DFT results

r2SCAN+D4 gives Mg4Zn2S4TeSe (space group Cm) (remark: doubtful: it includes the strain energy of another functional's geometry) a mixing energy relative to Mg2ZnS2Se and Mg2ZnS2Te in the Cmc21 structure of 4.622 meV/atom.